First-principles data

Task: estimate the r²SCAN result for Ta$_{5}$NbSb$_{2}$ [P$\bar{4}$m2] (remark: metallic, and in good metals electrons carry most of the heat).
Answer: Pugh ratio (K/G) 2.14, longitudinal acoustic velocity 4.76 km s⁻¹, transverse wave speed c$_{T}$ 2.55 km s⁻¹, average sound speed v$_{avg}$ 2.85 km s⁻¹, T$_{D}$ 322 K and κ$_{ph}$,min 0.79 W/mK

Q: What does r²SCAN give for inverse spinel CuGa$_{2}$O$_{4}$ [Imma]?
A: The Pugh ratio (K/G) is 2.46, the longitudinal acoustic velocity is 7.03 km s⁻¹, the transverse wave speed c$_{T}$ is 3.61 km s⁻¹, the average sound speed v$_{avg}$ is 4.04 km s⁻¹, the T$_{D}$ is 555 K and the κ$_{ph}$,min is 1.7 W/mK.

Q: What does r2SCAN+rVV10 give for C$_{2}$H$_{5}$O$_{3}$Re [P2$_{1}$/c]?
A: The Pugh ratio (K/G) is 2.29, the longitudinal acoustic velocity is 2.37 km s⁻¹, the transverse wave speed c$_{T}$ is 1.24 km s⁻¹, the average sound speed v$_{avg}$ is 1.39 km s⁻¹, the T$_{D}$ is 189 K and the κ$_{ph}$,min is 0.57 W/mK.

Task: estimate the r2SCAN+rVV10 result for W$_{3}$MoTe$_{2}$Se$_{4}$S$_{2}$ [P3m1].
Answer: Pugh ratio (K/G) 1.41, longitudinal acoustic velocity 3.47 km s⁻¹, transverse wave speed c$_{T}$ 2.09 km s⁻¹, average sound speed v$_{avg}$ 2.32 km s⁻¹, T$_{D}$ 249 K and κ$_{ph}$,min 0.56 W/mK

Task: estimate the r²SCAN result for Sr$_{2}$MnRh$_{4}$Ge$_{3}$ [P$\bar{4}$m2] (remark: metallic, and in good metals electrons carry most of the heat).
Answer: Pugh ratio (K/G) 2.44, longitudinal acoustic velocity 4.82 km s⁻¹, transverse wave speed c$_{T}$ 2.48 km s⁻¹, average sound speed v$_{avg}$ 2.78 km s⁻¹, T$_{D}$ 312 K and κ$_{ph}$,min 0.77 W/mK

Q: What does r²SCAN give for Sr$_{4}$Au [Pm$\bar{3}$m] (remark: metallic, and in good metals electrons carry most of the heat)?
A: The Pugh ratio (K/G) is 1.80, the longitudinal acoustic velocity is 2.98 km s⁻¹, the transverse wave speed c$_{T}$ is 1.68 km s⁻¹, the average sound speed v$_{avg}$ is 1.87 km s⁻¹, the T$_{D}$ is 154 K and the κ$_{ph}$,min is 0.27 W/mK.

Task: estimate the r²SCAN result for CuGaRhS$_{4}$ [P4$_{1}$22] (remark: metallic, and in good metals electrons carry most of the heat).
Answer: Pugh ratio (K/G) 3.00, longitudinal acoustic velocity 5.47 km s⁻¹, transverse wave speed c$_{T}$ 2.63 km s⁻¹, average sound speed v$_{avg}$ 2.95 km s⁻¹, T$_{D}$ 340 K and κ$_{ph}$,min 0.89 W/mK

Task: estimate the r2SCAN+rVV10 result for C$_{12}$H$_{8}$O$_{14}$Sr$_{2}$ [P$\bar{1}$].
Answer: Pugh ratio (K/G) 1.82, longitudinal acoustic velocity 5.01 km s⁻¹, transverse wave speed c$_{T}$ 2.82 km s⁻¹, average sound speed v$_{avg}$ 3.14 km s⁻¹, T$_{D}$ 423 K and κ$_{ph}$,min 1.2 W/mK

Q: What does r2SCAN+U give for MgNi$_{2}$O$_{4}$ [I4$_{1}$/amd]?
A: The Pugh ratio (K/G) is 2.61, the longitudinal acoustic velocity is 7.21 km s⁻¹, the transverse wave speed c$_{T}$ is 3.63 km s⁻¹, the average sound speed v$_{avg}$ is 4.07 km s⁻¹, the T$_{D}$ is 563 K and the κ$_{ph}$,min is 1.7 W/mK.

Task: estimate the r²SCAN result for Ba$_{3}$Pd$_{2}$In$_{9}$ [Immm] (remark: metallic, and in good metals electrons carry most of the heat).
Answer: Pugh ratio (K/G) 1.63, longitudinal acoustic velocity 3.30 km s⁻¹, transverse wave speed c$_{T}$ 1.92 km s⁻¹, average sound speed v$_{avg}$ 2.13 km s⁻¹, T$_{D}$ 209 K and κ$_{ph}$,min 0.43 W/mK

Task: estimate the r²SCAN result for TiTaCo [Fmmm] (remark: metallic, and in good metals electrons carry most of the heat).
Answer: Pugh ratio (K/G) 4.16, longitudinal acoustic velocity 4.78 km s⁻¹, transverse wave speed c$_{T}$ 2.04 km s⁻¹, average sound speed v$_{avg}$ 2.31 km s⁻¹, T$_{D}$ 279 K and κ$_{ph}$,min 0.81 W/mK

Task: estimate the r2SCAN+U result for CuCoO$_{3}$ [R$\bar{3}$].
Answer: Pugh ratio (K/G) 1.87, longitudinal acoustic velocity 7.86 km s⁻¹, transverse wave speed c$_{T}$ 4.39 km s⁻¹, average sound speed v$_{avg}$ 4.89 km s⁻¹, T$_{D}$ 701 K and κ$_{ph}$,min 2.1 W/mK

Q: What does r2SCAN+rVV10 give for C$_{20}$H$_{20}$I$_{2}$N$_{8}$ [P$\bar{1}$]?
A: The Pugh ratio (K/G) is 2.36, the longitudinal acoustic velocity is 3.41 km s⁻¹, the transverse wave speed c$_{T}$ is 1.78 km s⁻¹, the average sound speed v$_{avg}$ is 1.99 km s⁻¹, the T$_{D}$ is 268 K and the κ$_{ph}$,min is 0.79 W/mK.

Q: What does r²SCAN give for Sc2Co2Ge [Immm] (remark: metallic, and in good metals electrons carry most of the heat)?
A: The Pugh ratio (K/G) is 2.15, the longitudinal acoustic velocity is 5.69 km s⁻¹, the transverse wave speed c$_{T}$ is 3.05 km s⁻¹, the average sound speed v$_{avg}$ is 3.40 km s⁻¹, the T$_{D}$ is 404 K and the κ$_{ph}$,min is 1.0 W/mK.

Q: What does r²SCAN give for Sc3Ru2IrAl3 [P-62m] (remark: metallic, and in good metals electrons carry most of the heat)?
A: The Pugh ratio (K/G) is 4.34, the longitudinal acoustic velocity is 5.19 km s⁻¹, the transverse wave speed c$_{T}$ is 2.18 km s⁻¹, the average sound speed v$_{avg}$ is 2.46 km s⁻¹, the T$_{D}$ is 286 K and the κ$_{ph}$,min is 0.81 W/mK.

Q: What does r²SCAN give for TmPt$_{2}$B [P6$_{2}$22] (remark: metallic, and in good metals electrons carry most of the heat)?
A: The Pugh ratio (K/G) is 3.21, the longitudinal acoustic velocity is 4.13 km s⁻¹, the transverse wave speed c$_{T}$ is 1.94 km s⁻¹, the average sound speed v$_{avg}$ is 2.18 km s⁻¹, the T$_{D}$ is 259 K and the κ$_{ph}$,min is 0.71 W/mK.